DFT results

compound & space group & method & remark & maximum eigenvalue of the hole effective-mass tensor [m0] \\
\hline
NaLiZnO2 & C2/m & r²SCAN & or more & 50 \\